First-principles data

crystal, system, functional, remark, result
reaction chain-C6* → CCCCC* + C* on Al/Co-terminated CoAl(110), chain-C6: a chain of bare carbon atoms, rev-vdW-DF2, not checked against measurements, ΔrE for separately adsorbed species 0.06 eV
the reaction CH3CH2CH* → CH3CH2C* + H* on Co/Si-terminated CoSi(100), -, optB88-vdW//rev-vdW-DF2, not checked against measurements, ΔrE for separately adsorbed species 0.23 eV
the reaction CN* → C* + N* on N-terminated ε-TaN(10-11), -, RPBE//rev-vdW-DF2, not checked against measurements, ΔrE for separately adsorbed species 0.07 eV
organosilicate glass (SiCOH) with CH3/Si = 1/3 (Si30C10O55H30 model), "reaction Si-O + HF → Si-F + H-O of one molecule with one Si-O bond, at one 1.6 Å bond picked as typical, with the attacked Si bonded to 4 O, and the leaving O to 2 Si at an angle of 164° to the bond", PBE0-D3(BJ) on r2SCAN+rVV10 geometries, the same calculation in r2SCAN+rVV10 missed its lab check on reaction energies; the glass is a bond-switching model, "ΔE_rxn (vs. free molecule + empty glass, negative = favourable) 0.04 eV"
a-SiO2 (4.1 OH/nm²), "reaction C5H13O3Si* + H* → C5H14O3Si at a full inhibitor layer of trimethoxy(propyl)silane (bound by Si(nPr)(OMe)3 + H* → SiC5H13O2* + CH4O; 2.8 per nm²), 1.45 nm² cell", HSE06-D3(BJ)//r2SCAN+rVV10, r2SCAN+rVV10 missed its lab check on layers' densities and losses; one patch of a glass that a learned potential made; the slab has a lower form, reaction energy to the adsorbed products 2.70 eV; reaction energy to the separated products 3.73 eV; desorption energy E_des of the gas-phase product 1.03 eV
bare copper(100), "reaction BuSH → SBu* + H* (by S-H scission; BuSH = butanethiol), 1.01 nm² cell", optB88-vdW//r2SCAN+rVV10, not checked against measurements, "ΔE_rxn (separated reactants → adsorbed products, surface annealed) -1.86 eV"
(0001) surface of β-Si3N4 with 6.0 OH and 6.0 NH groups per square nanometre, "reaction O-H* + Hf(NO3)4 → O-Hf(NO3)3* + HNO3, 1.50 nm² cell", ωB97M-V//r2SCAN+rVV10, not checked against measurements; the slab has a lower form, "reaction energy with the products still adsorbed, referenced to the separated reactants -0.84 eV; reaction energy between isolated reactants and isolated products -0.04 eV; energy of the separated products relative to the separated reactants, with surface annealing -0.17 eV; desorption energy E_des of the gas-phase product 0.79 eV"
CC(O)CC(C)O* → CC(C)O* + CCO* on Mo(321), -, optB88-vdW//rev-vdW-DF2, not checked against measurements, ΔrE for separately adsorbed species -0.11 eV